First-principles data

crystal & space group & case & theory & remark & result \\
\hline
monoclinic Ti2La2SiO9 & C2/m & substitutional Cd impurity at the Ti site (site 1 of 2), substitution level 1/4 & PBEsol & doubtful: the moment doesn't fit the electron count, so bands are partly filled on this k-mesh & theoretical largest eigenvalue gap in the neighborhood of the Fermi level 2.736 eV; theoretical energy gap between occupied and unoccupied states 0.000 eV \\
(100)-oriented monoclinic Sr4SbBr5 surface & C2/m & 9.2 Å thick & r2SCAN & - & surface energy γ 0.17 J m-2 \\
monoclinic Hg4TeSO8 & P2 & nanosheet, 2-layer-thick film & r2SCAN+D3(BJ) & doubtful & CBM depth below vacuum 6.25 eV \\
BaCu2P4 & Fddd & - & PBEsol & - & average DOS within approximately ±0.4 eV of the Fermi level 0.181 states/eV per atom \\
trigonal VMnCsCl6 & P312 & neutral interstitial Cs, periodic cell with 27 atoms & GAM & - & average DOS within approximately ±0.4 eV of the Fermi level 0.432 states/eV per atom; spin polarization around the Fermi energy 100 %; total spin moment per cell 22 μB; maximum site-projected spin moment 4.564 μB \\
(110)-oriented tetragonal NiPd2Pt3Co4 surface & P4/mmm & 3.8 Å thick & PBEsol & - & E_vac − E_F 5.21 eV \\
tetragonal MnRb2F5 & P4/mmm & neutral H interstitial, periodic cell with 32 atoms & HSE06 & doubtful & theoretical largest eigenvalue gap in the neighborhood of the Fermi level 2.096 eV; total spin moment per cell 0.001 μB; maximum site-projected spin moment 4.193 μB \\
trigonal SnCuCa & P31m & neutral Sn monovacancy, 27-atom simulation cell, with respect to the elemental phases & optPBE-vdW & doubtful: it includes the strain energy of another functional's geometry & defect formation energy 1.63 eV \\